Calculated properties

At the DFT-r2SCAN level, PtSi (space group P213) shows a spin polarisation of the current, negative for the minority spin of 0.00 %, a lowest plasma frequency of any direction of 1.14 eV, a highest plasma frequency of any direction of 1.14 eV, a resistivity times mean free path of 112.2 10⁻¹⁶ Ω m², a resistivity times mean free path, along the best axis of 112.2 10⁻¹⁶ Ω m² and a resistivity times mean free path, along the worst axis of 112.2 10⁻¹⁶ Ω m².
According to DFT-r2SCAN, hexagonal Co3GaGe2 (space group P6/mmm, hexagonal) has a spin polarisation of the current, negative for the minority spin of 0.00 %, a lowest plasma frequency of any direction of 2.10 eV, a highest plasma frequency of any direction of 4.66 eV, a resistivity times mean free path of 21.3 10⁻¹⁶ Ω m², a resistivity times mean free path, along the best axis of 11.0 10⁻¹⁶ Ω m² and a resistivity times mean free path, along the worst axis of 39.8 10⁻¹⁶ Ω m².
At the r2SCAN+rVV10 level, orthorhombic Ba2Cd3Bi4 (space group Cmce, orthorhombic) shows a spin polarisation of the current, negative for the minority spin of 0.00 %, a root-mean-square Fermi velocity of 5.38 10⁵ m/s, a lowest plasma frequency of any direction of 1.30 eV, a resistivity times mean free path of 39.5 10⁻¹⁶ Ω m², a resistivity times mean free path, along the best axis of 19.3 10⁻¹⁶ Ω m² and a resistivity times mean free path, along the worst axis of 120.9 10⁻¹⁶ Ω m².
At the DFT-r2SCAN level, B2 PdAl shows a spin polarisation of the current, negative for the minority spin of 0.00 %, a lowest plasma frequency of any direction of 8.32 eV, a highest plasma frequency of any direction of 8.32 eV, a resistivity times mean free path of 8.1 10⁻¹⁶ Ω m², a resistivity times mean free path, along the best axis of 8.1 10⁻¹⁶ Ω m² and a resistivity times mean free path, along the worst axis of 8.1 10⁻¹⁶ Ω m².
At the r2SCAN+rVV10 level, tetragonal Mg2ZrSn (space group P4/nmm, tetragonal) shows a spin polarisation of the current, negative for the minority spin of 0.00 %, a root-mean-square Fermi velocity of 5.06 10⁵ m/s, a lowest plasma frequency of any direction of 3.70 eV, a resistivity times mean free path of 16.0 10⁻¹⁶ Ω m², a resistivity times mean free path, along the best axis of 11.8 10⁻¹⁶ Ω m² and a resistivity times mean free path, along the worst axis of 19.5 10⁻¹⁶ Ω m².
At the DFT-r2SCAN level, trigonal Pd2In3 (space group P-3m1, trigonal) shows a spin polarisation of the current, negative for the minority spin of 0.00 %, a lowest plasma frequency of any direction of 4.75 eV, a highest plasma frequency of any direction of 6.19 eV, a resistivity times mean free path of 14.9 10⁻¹⁶ Ω m², a resistivity times mean free path, along the best axis of 13.3 10⁻¹⁶ Ω m² and a resistivity times mean free path, along the worst axis of 19.9 10⁻¹⁶ Ω m².
According to DFT-r2SCAN, hexagonal InZr4N3 (space group P6_3/mmc, hexagonal) has a spin polarisation of the current, negative for the minority spin of 0.00 %, a lowest plasma frequency of any direction of 2.41 eV, a highest plasma frequency of any direction of 2.56 eV, a resistivity times mean free path of 31.9 10⁻¹⁶ Ω m², a resistivity times mean free path, along the best axis of 30.1 10⁻¹⁶ Ω m² and a resistivity times mean free path, along the worst axis of 32.9 10⁻¹⁶ Ω m².
At the DFT-r2SCAN level, cubic Ti6Al2C (space group Fm-3m, cubic) shows a spin polarisation of the current, negative for the minority spin of -2 %, a lowest plasma frequency of any direction of 1.97 eV, a highest plasma frequency of any direction of 1.97 eV, a resistivity times mean free path of 20.0 10⁻¹⁶ Ω m², a resistivity times mean free path, along the best axis of 20.0 10⁻¹⁶ Ω m² and a resistivity times mean free path, along the worst axis of 20.0 10⁻¹⁶ Ω m².
According to DFT-r2SCAN, orthorhombic ReNi2 (space group Immm, orthorhombic) has a spin polarisation of the current, negative for the minority spin of 0.00 %, a lowest plasma frequency of any direction of 2.69 eV, a highest plasma frequency of any direction of 6.56 eV, a resistivity times mean free path of 13.7 10⁻¹⁶ Ω m², a resistivity times mean free path, along the best axis of 7.3 10⁻¹⁶ Ω m² and a resistivity times mean free path, along the worst axis of 32.9 10⁻¹⁶ Ω m².
At the DFT-r2SCAN level, tetragonal Y4Bi3Te (space group I4/mmm, tetragonal) shows a spin polarisation of the current, negative for the minority spin of 0.00 %, a lowest plasma frequency of any direction of 3.27 eV, a highest plasma frequency of any direction of 3.34 eV, a resistivity times mean free path of 32.0 10⁻¹⁶ Ω m², a resistivity times mean free path, along the best axis of 30.8 10⁻¹⁶ Ω m² and a resistivity times mean free path, along the worst axis of 34.9 10⁻¹⁶ Ω m².
At the DFT-r2SCAN level, tetragonal HfPdCu (space group I4mm, tetragonal) shows a spin polarisation of the current, negative for the minority spin of 0.00 %, a lowest plasma frequency of any direction of 3.94 eV, a highest plasma frequency of any direction of 4.70 eV, a resistivity times mean free path of 15.1 10⁻¹⁶ Ω m², a resistivity times mean free path, along the best axis of 13.8 10⁻¹⁶ Ω m² and a resistivity times mean free path, along the worst axis of 18.7 10⁻¹⁶ Ω m².
According to r2SCAN+rVV10, orthorhombic Ba2RhAu (space group Amm2, orthorhombic) has a spin polarisation of the current, negative for the minority spin of 0.00 %, a root-mean-square Fermi velocity of 4.04 10⁵ m/s, a lowest plasma frequency of any direction of 1.34 eV, a resistivity times mean free path of 72.4 10⁻¹⁶ Ω m², a resistivity times mean free path, along the best axis of 45.6 10⁻¹⁶ Ω m² and a resistivity times mean free path, along the worst axis of 106.6 10⁻¹⁶ Ω m².
At the r2SCAN+rVV10 level, rhombohedral La4Sb3S (space group R-3m, rhombohedral) shows a spin polarisation of the current, negative for the minority spin of 0.00 %, a root-mean-square Fermi velocity of 5.27 10⁵ m/s, a lowest plasma frequency of any direction of 1.85 eV, a resistivity times mean free path of 40.0 10⁻¹⁶ Ω m², a resistivity times mean free path, along the best axis of 32.4 10⁻¹⁶ Ω m² and a resistivity times mean free path, along the worst axis of 75.2 10⁻¹⁶ Ω m².
At the DFT-r2SCAN level, hexagonal Ta3S4 (space group P6_3/m, hexagonal) shows a spin polarisation of the current, negative for the minority spin of 0.00 %, a lowest plasma frequency of any direction of 0.80 eV, a highest plasma frequency of any direction of 3.16 eV, a resistivity times mean free path of 40.9 10⁻¹⁶ Ω m², a resistivity times mean free path, along the best axis of 16.7 10⁻¹⁶ Ω m² and a resistivity times mean free path, along the worst axis of 149.4 10⁻¹⁶ Ω m².
At the DFT-r2SCAN level, tetragonal K3Nb8O10F4 (space group P4mm, tetragonal) shows a spin polarisation of the current, negative for the minority spin of -6 %, a lowest plasma frequency of any direction of 0.03 eV, a highest plasma frequency of any direction of 2.53 eV, a resistivity times mean free path of 46.1 10⁻¹⁶ Ω m², a resistivity times mean free path, along the best axis of 30.7 10⁻¹⁶ Ω m² and a root-mean-square Fermi velocity of 3.22 10⁵ m/s.
At the DFT-r2SCAN level, hexagonal BaAuP (space group P6_3/mmc, hexagonal) shows a spin polarisation of the current, negative for the minority spin of 0.00 %, a lowest plasma frequency of any direction of 0.60 eV, a highest plasma frequency of any direction of 1.21 eV, a resistivity times mean free path of 192.0 10⁻¹⁶ Ω m², a resistivity times mean free path, along the best axis of 152.6 10⁻¹⁶ Ω m² and a resistivity times mean free path, along the worst axis of 398.0 10⁻¹⁶ Ω m².
At the DFT-r2SCAN level, rhombohedral Zr2GeTe (space group R3m, rhombohedral) shows a spin polarisation of the current, negative for the minority spin of 0.00 %, a lowest plasma frequency of any direction of 0.74 eV, a highest plasma frequency of any direction of 1.05 eV, a resistivity times mean free path of 173.4 10⁻¹⁶ Ω m², a resistivity times mean free path, along the best axis of 144.4 10⁻¹⁶ Ω m² and a resistivity times mean free path, along the worst axis of 289.6 10⁻¹⁶ Ω m².
At the DFT-r2SCAN level, tetragonal Y4SiSe3 (space group I4/mmm, tetragonal) shows a spin polarisation of the current, negative for the minority spin of 0.00 %, a lowest plasma frequency of any direction of 3.53 eV, a highest plasma frequency of any direction of 4.60 eV, a resistivity times mean free path of 19.8 10⁻¹⁶ Ω m², a resistivity times mean free path, along the best axis of 17.4 10⁻¹⁶ Ω m² and a resistivity times mean free path, along the worst axis of 27.1 10⁻¹⁶ Ω m².
At the DFT-r2SCAN level, 1T-silicon ditelluride shows a spin polarisation of the current, negative for the minority spin of 0.00 %, a lowest plasma frequency of any direction of 2.23 eV, a highest plasma frequency of any direction of 4.12 eV, a resistivity times mean free path of 22.2 10⁻¹⁶ Ω m², a resistivity times mean free path, along the best axis of 17.1 10⁻¹⁶ Ω m² and a resistivity times mean free path, along the worst axis of 56.5 10⁻¹⁶ Ω m².
According to DFT-r2SCAN, D022 tantalum trialuminide has a spin polarisation of the current, negative for the minority spin of 0.00 %, a lowest plasma frequency of any direction of 1.88 eV, a highest plasma frequency of any direction of 1.95 eV, a resistivity times mean free path of 58.5 10⁻¹⁶ Ω m², a resistivity times mean free path, along the best axis of 50.1 10⁻¹⁶ Ω m² and a resistivity times mean free path, along the worst axis of 63.9 10⁻¹⁶ Ω m².
According to DFT-r2SCAN, α-MoSi2 (space group I4/mmm) has a spin polarisation of the current, negative for the minority spin of 0.00 %, a lowest plasma frequency of any direction of 2.15 eV, a highest plasma frequency of any direction of 2.64 eV, a resistivity times mean free path of 58.8 10⁻¹⁶ Ω m², a resistivity times mean free path, along the best axis of 50.1 10⁻¹⁶ Ω m² and a resistivity times mean free path, along the worst axis of 64.4 10⁻¹⁶ Ω m².
At the DFT-r2SCAN level, orthorhombic TaPt2 (space group Cmcm, orthorhombic) shows a spin polarisation of the current, negative for the minority spin of 0.00 %, a lowest plasma frequency of any direction of 3.89 eV, a highest plasma frequency of any direction of 4.66 eV, a resistivity times mean free path of 15.9 10⁻¹⁶ Ω m², a resistivity times mean free path, along the best axis of 13.9 10⁻¹⁶ Ω m² and a resistivity times mean free path, along the worst axis of 18.7 10⁻¹⁶ Ω m².
According to r2SCAN+rVV10, trigonal CaAg6Ge2 (space group P-3m1, trigonal) has a spin polarisation of the current, negative for the minority spin of 0.00 %, a root-mean-square Fermi velocity of 7.81 10⁵ m/s, a lowest plasma frequency of any direction of 2.17 eV, a resistivity times mean free path of 18.4 10⁻¹⁶ Ω m², a resistivity times mean free path, along the best axis of 13.3 10⁻¹⁶ Ω m² and a resistivity times mean free path, along the worst axis of 82.0 10⁻¹⁶ Ω m².
According to DFT-r2SCAN, orthorhombic Rb2LaNb2O7 (space group Cmcm, orthorhombic) has a spin polarisation of the current, negative for the minority spin of 0.00 %, a lowest plasma frequency of any direction of 0.05 eV, a highest plasma frequency of any direction of 2.94 eV, a resistivity times mean free path of 49.3 10⁻¹⁶ Ω m², a resistivity times mean free path, along the best axis of 32.1 10⁻¹⁶ Ω m² and a root-mean-square Fermi velocity of 5.66 10⁵ m/s.